Simulation summary

With revTPSS, we obtain for the indium iron cobalt nitride In2FeCo9N3 (P-3m1) a net magnetization of 0.92 Bohr magnetons per atom. With mBEEF, we obtain for intermetallic Mn3Pb (P4mm) a net magnetization of 0.00 Bohr magnetons per atom. As measured, unstrained Mn3Ge (D0_22, I4/mmm) has a saturation moment per atom of 0.23 μB (298 K, composition Mn3.4Ge). With r2SCAN, we obtain for the manganese germanide Mn3Ge (Pm-3m) (+4.5% [001]/[110] shear strain) a net magnetization of 2.31 Bohr magnetons per atom. Calculations on intermetallic Ru6CoNi3 (P4mm) (keeping the Fe6CoNi3 lattice) with r2SCAN yield a net magnetization of 0.14 Bohr magnetons per atom. Calculations on PuNi3 (R-3m) with N12 yield a net magnetization of 1.19 Bohr magnetons per atom. With PBEsol, we obtain for SrPdFeAs2 (F222) (+1.6% uniaxial strain along [001]) a net magnetization of 0.00 Bohr magnetons per atom. With SOGGA11, we obtain for intermetallic TaNiCo2 (P4/mmm) a net magnetization of 0.18 Bohr magnetons per atom. Calculations on intermetallic Ba2Mg4CoPt (Amm2) (Amm2 atomic arrangement with 67% mixed pairs) with SOGGA11 yield a net magnetization of 0.08 Bohr magnetons per atom.